According to r2SCAN, PbGeSi6C6Sn2 (Pm) (remark: doubtful: the cell and its end members may not have kept one structure) has a mixing energy relative to GeSi3C3Sn and PbSi3C3Sn in the Pm structure of 11.61 meV per atom.